We ran PBEsol on TaNb2Mn (Immm, No. 71) and found that its bulk modulus B0 is 214 GPa.
When LaMg2Zn2 (C2/m) is calculated with BEEF-vdW, the average volume per atom is 24.2 Å^3/atom.
When Zr5TiSn2 (I4/mmm, No. 139) (+3% shear strain between [001] and [110]) is calculated with r2SCAN, the lowest ω_opt(Γ) (< 0 if imaginary) is 40.23 cm-1.
When Ba2Ag2AsBi (P-6m2, No. 187) is calculated with PET-MAD-S 1.6 (machine-learned potential), the ΔHf is -0.86 eV/atom.